Calculated properties

r2SCAN+rVV10 run on otherwise H-saturated Si(110) surface, band of the bend of SiH bonded to three Si (4 modes per cell) at the reacting site before the step SiH3Cl(g) → SiH3* + Cl* (at two bonded surface atoms (bare Si and bare Si)), 1.3 nm² cell (remark: not checked against measurements; this method's intensities are noisy on Si and Ge, and weak ones by twofold or more) finished: infrared intensity (per cell, field normal to the surface) = 1.6 km/mol
DFT-PBEsol run on amorphous SiO2 with 4.1 OH per nm², band of the rock of CH3 bonded to N (the lower in wavenumber of 2 such; 3 modes per cell) at the reacting site after the step O-H* + SiMe3(NMe2) → O-SiMe2(NMe2)* + CH4, 1.5 nm² cell (remark: not checked against measurements; one small patch, and a learned potential made the glass; the product may have lower forms; rough, from few k-points) finished: infrared intensity (per cell, summed over both in-plane directions) = 170 km/mol